Simulation summary

crystal  space group  method  result  experimental value
ZnCdBa$_2$O$_2$S$_2$  I$\bar{4}$m2, #119  HSE06  calculated least direct gap 2.71 eV  -
FeMn$_2$F$_6$  P$\bar{3}$1m, #162  PBE  magnetic moment 0.67 μB/atom  -
LiMnFe2O4  P-1  r²SCAN+U  volume 10.0 Å³/atom  -
BaCaHf2O6  I-42m  r²SCAN  formation energy -3.60 eV/atom  -
Zn$_2$TeS  Pmc2$_1$, #26  r²SCAN+rVV10  volume 23.5 Å³/atom  -
rock salt lanthanum monoantimonide  -  r²SCAN  density 6.12 g/cm³; energy above competing phases -291 meV/atom; cohesive energy 4.77 eV/atom; states at Fermi level 0.06 per eV per atom  cohesive energy 913 kJ/mol (heats of formation)
UFe₂C₂  P3̄m1  r²SCAN  volume 11.9 Å³/atom  -
Co$_7$Fe  Fm$\bar{3}$m, #225  r²SCAN  volume 11.0 Å³/atom  -
Cs$_2$HfF$_6$ (caesium hexafluorohafnate)  P$\bar{3}$m1, #164  HSE06  magnetic moment 0.00 μB/atom  -
CeSrCs$_2$Cl$_6$  R$\bar{3}$m, #166  r²SCAN  largest atomic moment 1.53 μB; magnetisation 0.06 T; size of the spin polarisation at Fermi level 94 %; lead of parallel spins over the best other order 13 meV per magnetic atom  -
NiCdCs$_2$F$_6$  Fm$\bar{3}$m, #225  r²SCAN+U  shear modulus 36 GPa; Young's modulus 92 GPa  -
Rh$_2$EuGe$_2$  I4/mmm, #139  r²SCAN  bulk modulus 107 GPa  -